Calculated properties

BiPt2Y5 (space group I4/mcm, #140) was studied in GGA-PBE (remark: doubtful: it includes the strain energy of another functional's geometry), where its formation enthalpy equals -0.9 eV per atom.

TaSbV2O10 (space group Pm, #6) was studied in DFT-LDA, where its formation enthalpy equals -2.4 eV per atom.

Within GGA-PBE, AlLuBi2O6 (space group R3, #146) is found to have a formation enthalpy of -2.1 eV per atom.

Cu5In3O4 (space group P2, #3) was studied in PBEsol+D3(BJ) (remark: doubtful: it includes the strain energy of another functional's geometry), where its formation enthalpy equals -0.4 eV per atom.

Within PBE+D3(BJ), ReW3Se8 (space group P-6m2, #187) is found to have a formation enthalpy of -0.4 eV per atom.

AlGaN2 (space group Cm, #8) (Cm ordering, 56% unlike pairs) was studied in GGA-PBEsol, where its formation enthalpy equals -1.1 eV per atom.

ZnSnO3 (space group P2/c) was studied in GGA-PBE, where its formation enthalpy equals -1.4 eV per atom.

Mo2W2STe7 (space group Pm, #6) was studied in rev-vdW-DF2, where its formation enthalpy equals -0.2 eV per atom.